Simulation summary

According to r²SCAN+rVV10, a free-standing 2D crystal of stibnite antimony sulfide (layer count 1) has an E_vac − E_VBM of 5.6 eV.
According to optB88-vdW, a slab cut parallel to the (11-20) plane of AlBN₂ (approx. thickness: 7 Å, orientation: {110} (parent cubic basis), substitution: As for outermost Al) has an E_vac − E_VBM of 5.8 eV.
At the B3LYP level, the α-cristobalite-like carbon dioxide (001) surface (thickness t = 12.7 Å) shows an E_vac − E_VBM of 10.7 eV.
According to PBE0@PBE, the (001) surface of HfSnO4 [P21/c] (10.7 Å film) has an E_vac − E_VBM of 8.4 eV.